* isolated Al adatom at an Cu-alloyed B-type step edge on Al(111) (Cu in alternate edge sites): transition-state theory on RPBE with r2SCAN+rVV10's prefactor (remark: the same calculation in r2SCAN+rVV10 missed its lab check on barriers; the added element's arrangement is assumed) per-path rate constant for interlayer exchange down the step at 25 °C 5.9e+08 s⁻¹, per-path rate constant for interlayer exchange down the step at 100 °C 3.3e+09 s⁻¹, per-path rate constant for interlayer exchange down the step at 250 °C 2.4e+10 s⁻¹, per-path rate constant for interlayer exchange down the step at 400 °C 7.1e+10 s⁻¹
* a single Fe adatom at a close-packed step of Rh(100): transition-state theory on PBEsol (remark: the same calculation in r2SCAN+rVV10 missed its lab check on barriers; the prefactor is assumed, and may be tenfold off) per-path rate constant for interlayer exchange down the step at 25 °C 2.9e-06 s⁻¹, per-path rate constant for interlayer exchange down the step at 100 °C 0.012 s⁻¹, per-path rate constant for interlayer exchange down the step at 250 °C 180 s⁻¹, per-path rate constant for interlayer exchange down the step at 400 °C 35000 s⁻¹
* a single Cu adatom at a B step (with a triangular microfacet) of Ti(0001): transition-state theory on r2SCAN+rVV10 with PBEsol's prefactor (remark: this method missed its lab check on barriers; the prefactor is assumed, and may be tenfold off) per-path rate constant for interlayer exchange down the step at 25 °C 5.3e+07 s⁻¹, per-path rate constant for interlayer exchange down the step at 100 °C 4.3e+08 s⁻¹, per-path rate constant for interlayer exchange down the step at 250 °C 4.6e+09 s⁻¹, per-path rate constant for interlayer exchange down the step at 400 °C 1.7e+10 s⁻¹
* homoepitaxial Ru adatom at the A step of Ru(0001) (square microfacet, Si in every third edge site): transition-state theory on PBEsol (remark: the same calculation in r2SCAN+rVV10 missed its lab check on barriers; functionals disagree on its spin; the added element's arrangement is assumed; the prefactor is assumed, and may be tenfold off) per-path rate constant for interlayer exchange down the step at 25 °C 2.2e+06 s⁻¹, per-path rate constant for interlayer exchange down the step at 100 °C 3.9e+07 s⁻¹, per-path rate constant for interlayer exchange down the step at 250 °C 1e+09 s⁻¹, per-path rate constant for interlayer exchange down the step at 400 °C 6.1e+09 s⁻¹
* single adatom of In at a step of type A (square microfacet) on Re(0001): transition-state theory on PBEsol with r2SCAN+rVV10's prefactor (remark: the same calculation in r2SCAN+rVV10 missed its lab check on barriers; the prefactor is assumed, and may be tenfold off) per-path rate constant for interlayer exchange down the step at 25 °C 0.029 s⁻¹, per-path rate constant for interlayer exchange down the step at 100 °C 16 s⁻¹, per-path rate constant for interlayer exchange down the step at 250 °C 20000 s⁻¹, per-path rate constant for interlayer exchange down the step at 400 °C 1.1e+06 s⁻¹
* isolated Pt(ads) at step B (triangular microfacet) of Ag(111): transition-state theory on RPBE with r2SCAN+rVV10's prefactor (remark: the same calculation in r2SCAN+rVV10 missed its lab check on barriers; the adatom is metastable, as it's lower once it enters or rearranges the surface; the prefactor is assumed, and may be tenfold off; only a scale, as the barrier is under 3 kT) per-path rate constant for interlayer exchange down the step at 25 °C 9.8e+11 s⁻¹, per-path rate constant for interlayer exchange down the step at 100 °C 1e+12 s⁻¹, per-path rate constant for interlayer exchange down the step at 250 °C 1.1e+12 s⁻¹, per-path rate constant for interlayer exchange down the step at 400 °C 1.1e+12 s⁻¹
* a single Ti adatom at a B step (with a triangular microfacet) of Mg(0001): transition-state theory on r2SCAN+rVV10 (remark: this method missed its lab check on barriers; the adatom is metastable, as it's lower once it enters or rearranges the surface; the prefactor is assumed, and may be tenfold off; only a scale, as the barrier is under 3 kT) per-path rate constant for interlayer exchange down the step at 25 °C 2.1e+12 s⁻¹, per-path rate constant for interlayer exchange down the step at 100 °C 2.2e+12 s⁻¹, per-path rate constant for interlayer exchange down the step at 250 °C 2.2e+12 s⁻¹, per-path rate constant for interlayer exchange down the step at 400 °C 2.3e+12 s⁻¹
* a single Mg adatom at an A step (with a square microfacet) of Cu(111): transition-state theory on r2SCAN+rVV10 (remark: this method missed its lab check on barriers; the prefactor is assumed, and may be tenfold off) per-path rate constant for interlayer exchange down the step at 25 °C 380 s⁻¹, per-path rate constant for interlayer exchange down the step at 100 °C 34000 s⁻¹, per-path rate constant for interlayer exchange down the step at 250 °C 5.7e+06 s⁻¹, per-path rate constant for interlayer exchange down the step at 400 °C 9.8e+07 s⁻¹
* single W adatom at a densely packed step edge of Pt(100): transition-state theory on r2SCAN+rVV10 (remark: this method missed its lab check on barriers; the adatom is metastable, as it's lower once it enters or rearranges the surface; the program warned about an electronic state; the prefactor is assumed, and may be tenfold off) per-path rate constant for interlayer exchange down the step at 25 °C 5.5e+09 s⁻¹, per-path rate constant for interlayer exchange down the step at 100 °C 2e+10 s⁻¹, per-path rate constant for interlayer exchange down the step at 250 °C 8.7e+10 s⁻¹
* single Cu adatom at a densely packed step edge of Pd(100): transition-state theory on PBEsol (remark: the same calculation in r2SCAN+rVV10 missed its lab check on barriers; the prefactor is assumed, and may be tenfold off) per-path rate constant for interlayer exchange down the step at 25 °C 0.088 s⁻¹, per-path rate constant for interlayer exchange down the step at 100 °C 48 s⁻¹, per-path rate constant for interlayer exchange down the step at 250 °C 64000 s⁻¹, per-path rate constant for interlayer exchange down the step at 400 °C 3.5e+06 s⁻¹
* single adatom of Mn at a step of type A (square microfacet) on Zn(0001): transition-state theory on r2SCAN+rVV10 (remark: this method missed its lab check on barriers; the adatom is metastable, as it's lower once it enters or rearranges the surface; the prefactor is assumed, and may be tenfold off; only a scale, as the barrier is under 3 kT) per-path rate constant for interlayer exchange down the step at 100 °C 2.2e+11 s⁻¹, per-path rate constant for interlayer exchange down the step at 250 °C 4.5e+11 s⁻¹, per-path rate constant for interlayer exchange down the step at 400 °C 6.7e+11 s⁻¹
* single adatom of Cu at a step of type A (square microfacet) on Au(111): transition-state theory on RPBE with r2SCAN+rVV10's prefactor (remark: the same calculation in r2SCAN+rVV10 missed its lab check on barriers; the prefactor is assumed, and may be tenfold off) per-path rate constant for interlayer exchange down the step at 25 °C 1.5e+10 s⁻¹, per-path rate constant for interlayer exchange down the step at 100 °C 4.2e+10 s⁻¹
* a single In adatom at a close-packed step of Nb(110): transition-state theory on RPBE with PBEsol's prefactor (remark: the same calculation in r2SCAN+rVV10 missed its lab check on barriers; the slab's magnetism may be an artefact; the prefactor is assumed, and may be tenfold off) per-path rate constant for interlayer exchange down the step at 25 °C 2.4 s⁻¹, per-path rate constant for interlayer exchange down the step at 100 °C 530 s⁻¹, per-path rate constant for interlayer exchange down the step at 250 °C 250000 s⁻¹, per-path rate constant for interlayer exchange down the step at 400 °C 7.7e+06 s⁻¹
* isolated Au(ads) at step B (triangular microfacet) of Hf(0001): transition-state theory on PBEsol (remark: the same calculation in r2SCAN+rVV10 missed its lab check on barriers; the prefactor is assumed, and may be tenfold off) per-path rate constant for interlayer exchange down the step at 25 °C 140 s⁻¹, per-path rate constant for interlayer exchange down the step at 100 °C 14000 s⁻¹, per-path rate constant for interlayer exchange down the step at 250 °C 2.7e+06 s⁻¹, per-path rate constant for interlayer exchange down the step at 400 °C 5.1e+07 s⁻¹